Simulation summary

Compound & Space group & Case & Theory & Remark & Surface energy [J/m²] \\
\hline
(111) dicalcium silicide surface & Fm-3m & d$_{slab}$ = 4.1 Å & DFT (r2SCAN) & - & 0.54 \\
(010) GeSiO$_{4}$ surface & P2$_{1}$/c & d$_{slab}$ = 8.7 Å & DFT (PBEsol) & - & 1.18 \\
NiFe & Pmmn & (100) surface, 7.5 Å film & DFT (PBEsol) & - & 2.68 \\
(100) ZrOSe surface & P4/nmm & d$_{slab}$ = 5.5 Å & DFT (PBE) & doubtful: it includes the strain energy of another functional's geometry & 0.83 \\
(110) tetragonal yttrium orthophosphate surface & - & d$_{slab}$ = 4.9 Å & r2SCAN+rVV10 & - & 1.21 \\
(10-10) wurtzite aluminum nitride surface & - & d$_{slab}$ = 10.8 Å & DFT (PBEsol) & doubtful: it includes the strain energy of another functional's geometry & 2.29 \\
(11-20) dinickel germanide surface & P6$_{3}$/mmc & d$_{slab}$ = 7.9 Å & PW91 & doubtful: it includes the strain energy of another functional's geometry & 1.23 \\
ZnSiO3 & C2/m & (100) surface, 17.8 Å film & MACE-MPA-0 (machine-learned potential) & - & 1.44 \\